First-principles data

AlGa2P2As [I-4m2] was studied in GGA-PBEsol, where its E_f equals -0.42 eV/atom.